Compound & Case & Functional & Remark & Result \\
\hline
amorphous InGaZnO4 & O atom (neighbours Ga at 1.87 Å (which has 4 O), In at 2.16 Å (5 O), Zn at 2.26 Å (5 O), In at 2.34 Å (5 O); 2.39 Å from the defect) at an O vacancy (charge +2; the missing O was bonded to 3 In and 1 Zn; nearest metals Zn at 1.7 Å, In at 2.2 Å, In at 2.3 Å, Ga at 3.1 Å and Ga at 3.3 Å) & LAK on r2SCAN geometries & such values missed their lab check; a learned potential made the glass; includes a lasting rearrangement of the glass & ¹⁷O QCC (C_Q) -3.12 MHz; asymmetry parameter η of the electric field gradient tensor 0.36 \\
amorphous SiO$_2$ with a surface OH density of 4.1 nm⁻² & band of the O-H stretch of hydrogen-bonded OH bonded to Si (the lower in wavenumber of 2 such; one mode per cell), 1.5 nm² per periodic cell & r2SCAN+rVV10 & one small patch, and a learned potential made the glass & average length of the bonds undergoing the stretching vibration 0.978 Å; Cartesian spring constant between the bonded atoms along the internuclear axis 41.0 eV/Å²; H···O H-bond distance 1.68 Å \\